m-hafnia, S_O–Sc_Hf, most favourable atomic arrangement for each defect charge by HSE (remark: its two charges lie on unlike sites or axes; not checked against measurements) => transition level above the valence band top at a hydrostatic volume change of -1.5% (+3/+1) 1.727 eV, transition level above the valence band top at a hydrostatic volume change of +1.5% (+3/+1) 1.740 eV, transition level above the valence band top at -2% biaxial strain in the (001) plane (+3/+1) 1.764 eV, transition level above the valence band top at +2% biaxial strain in the (001) plane (+3/+1) 1.779 eV, transition level above the valence band top at -1% strain under uniaxial stress along [100] (+3/+1) 1.749 eV, transition level above the valence band top at +1% strain under uniaxial stress along [100] (+3/+1) 1.698 eV
wurtzite gallium(III) nitride, Zn_Ga–V_N, most favourable atomic arrangement for each defect charge by HSE (remark: its two charges lie on unlike sites or axes; not checked against measurements) => transition level above the valence band top at a hydrostatic volume change of -1.5% (+2/0) 0.799 eV, transition level above the valence band top at a hydrostatic volume change of +1.5% (+2/0) 1.021 eV, transition level above the valence band top at -2% biaxial strain in the (001) plane (+2/0) 0.601 eV, transition level above the valence band top at +2% biaxial strain in the (001) plane (+2/0) 1.072 eV, transition level above the valence band top at -1% strain under uniaxial stress along [100] in the most favourable orientation (+2/0) 0.827 eV, transition level above the valence band top at +1% strain under uniaxial stress along [100] in the most favourable orientation (+2/0) 0.935 eV
germanium-I, Al_Ge–S_Ge, most favourable atomic arrangement for each defect charge by HSE => transition level above the valence band top at a hydrostatic volume change of -1.5% (+1/0) 0.488 eV, transition level above the valence band top at a hydrostatic volume change of +1.5% (+1/0) 0.451 eV, transition level above the valence band top at -2% biaxial strain in the (001) plane in the most favourable orientation (+1/0) 0.364 eV, transition level above the valence band top at +2% biaxial strain in the (001) plane in the most favourable orientation (+1/0) 0.244 eV, transition level above the valence band top at -1% strain under uniaxial stress along [110] in the most favourable orientation (+1/0) 0.390 eV, transition level above the valence band top at +1% strain under uniaxial stress along [110] in the most favourable orientation (+1/0) 0.394 eV
β-silicon nitride, B_Si–Hf_Si, most favourable atomic arrangement for each defect charge by HSE (remark: the supercell may bias an open shell's anisotropy; not checked against measurements) => transition level above the valence band top at a hydrostatic volume change of -1.5% (0/-1) 0.912 eV, transition level above the valence band top at a hydrostatic volume change of +1.5% (0/-1) 0.886 eV, transition level above the valence band top at -2% biaxial strain in the (001) plane (0/-1) 0.786 eV, transition level above the valence band top at -1% strain under uniaxial stress along [100] in the most favourable orientation (0/-1) 0.890 eV, transition level above the valence band top at +1% strain under uniaxial stress along [100] in the most favourable orientation (0/-1) 0.924 eV
4H-silicon carbide [No. 186], Al_Si–F_i, most favourable atomic arrangement for each defect charge by HSE (remark: the pair may not be bound; its two charges lie on unlike sites or axes; not checked against measurements) => transition level above the valence band top at a hydrostatic volume change of -1.5% (0/-2) 1.646 eV, transition level above the valence band top at a hydrostatic volume change of +1.5% (0/-2) 1.647 eV, transition level above the valence band top at -2% biaxial strain in the (001) plane (0/-2) 1.702 eV, transition level above the valence band top at +2% biaxial strain in the (001) plane (0/-2) 1.419 eV, transition level above the valence band top at -1% strain under uniaxial stress along [100] in the most favourable orientation (0/-2) 1.606 eV, transition level above the valence band top at +1% strain under uniaxial stress along [100] in the most favourable orientation (0/-2) 1.583 eV
MgO [Fm-3m], Ga on Mg's site next to Ti on Mg's site, in its lowest form at each charge by HSE (remark: the supercell may bias an open shell's anisotropy; not checked against measurements) => transition level above the valence band top at a hydrostatic volume change of -1.5% (+1/-1) 5.678 eV, transition level above the valence band top at a hydrostatic volume change of +1.5% (+1/-1) 5.472 eV, transition level above the valence band top at -2% biaxial strain in the (001) plane in the most favourable orientation (+1/-1) 5.713 eV, transition level above the valence band top at +2% biaxial strain in the (001) plane in the most favourable orientation (+1/-1) 5.356 eV, transition level above the valence band top at -1% strain under uniaxial stress along [110] in the most favourable orientation (+1/-1) 5.564 eV, transition level above the valence band top at +1% strain under uniaxial stress along [110] in the most favourable orientation (+1/-1) 5.479 eV
fluorite calcium fluoride, Y_Ca–V_Ca, most favourable atomic arrangement for each defect charge by HSE (remark: the supercell may bias an open shell's anisotropy; not checked against measurements) => transition level above the valence band top at a hydrostatic volume change of -1.5% (0/-1) 1.497 eV, transition level above the valence band top at a hydrostatic volume change of +1.5% (0/-1) 1.422 eV, transition level above the valence band top at -2% biaxial strain in the (001) plane in the most favourable orientation (0/-1) 1.532 eV, transition level above the valence band top at +2% biaxial strain in the (001) plane in the most favourable orientation (0/-1) 1.372 eV, transition level above the valence band top at -1% strain under uniaxial stress along [110] in the most favourable orientation (0/-1) 1.467 eV, transition level above the valence band top at +1% strain under uniaxial stress along [110] in the most favourable orientation (0/-1) 1.441 eV
β-gallium(III) oxide [No. 12], Ti_Ga–Zn_Ga, most favourable atomic arrangement for each defect charge by HSE (remark: the supercell may bias an open shell's anisotropy; its two charges lie on unlike sites or axes; not checked against measurements) => transition level above the valence band top at a hydrostatic volume change of -1.5% (0/-1) 4.093 eV, transition level above the valence band top at a hydrostatic volume change of +1.5% (0/-1) 4.034 eV, transition level above the valence band top at -2% biaxial strain in the (001) plane (0/-1) 4.111 eV, transition level above the valence band top at -1% strain under uniaxial stress along [100] (0/-1) 4.066 eV, transition level above the valence band top at +1% strain under uniaxial stress along [100] (0/-1) 4.058 eV